DFT results

According to PBEsol, Ga_Zr in barium zirconium oxide (space group I4/mcm, tetragonal) (1 out of 6) has a cell parameter a of 5.866 Å, a unit-cell parameter c of 8.304 Å, an average distance from the dopant site to its 6 nearest neighbors of 2.032 Å and a volume change per atom of -1.974 %. According to r2SCAN, Zn_Hg in Hg2Mo2O7 (space group P2/c, monoclinic) (1 out of 8) has a substitution energy E_sub of -0.90 eV. At the HSE06 level, V_W× (next to 4 S and 2 Te) in a sheet of NbW2S5Te (periodic cell with 27 atoms) (remark: doubtful) shows a work function of 5.34 eV. At the rev-vdW-DF2 level, the (100) surface of MgZn2S2Se (space group Imm2) (9.7 Å film) shows an IP of 6.05 eV. At the r2SCAN+D3(BJ)-ATM level, a (10-11) slab of BaMg2P2O8 (space group P-3, trigonal) (12.0 Å thick) (remark: doubtful: it includes the strain energy of another functional's geometry) shows a surface energy σ of 0.57 J/m². According to HSE06, a (100) slab of RbAgHgTe2 (space group C2/m, monoclinic) (6.9 Å thick) has an electron affinity (EA) of 2.90 eV. At the PBEsol+D3(BJ) level, Se_Te (site 2 of 6) in a sheet of Bi5SbS3Te6 (1 out of 12) (remark: doubtful) shows an IP of 5.05 eV. According to mBEEF, Cd substituting for Al (14-fold site) in LaCu4Al8 (space group C2/m) (1 in 16) has a DOS near EF (about ±0.4 eV) of 0.263 states/eV per atom. According to rev-vdW-DF2, MoOI3Cl (space group Cm, monoclinic) (remark: doubtful: the cell and its end members may not have kept one structure) has a mixing energy relative to MoOCl4 and MoOI4 in the I4 structure of 5.625 meV/atom. At the vdW-DF3-opt2 level, the (010) surface of Ge2SeTe (space group Cm) (6.1 Å film) (remark: doubtful: it includes the strain energy of another functional's geometry) shows a surface energy σ of 0.50 J/m². At the SCAN+rVV10 level, Ge substituting for N in PNF2 (space group Cmc21) (1 in 8) (remark: doubtful: it includes the strain energy of another functional's geometry) shows a substitution energy E_sub of 4.06 eV. At the HISS level, a 2D sheet of cobaltic chloride (space group P-31m, trigonal) (thickness of 3 layers) shows an electron affinity (EA) of 4.84 eV.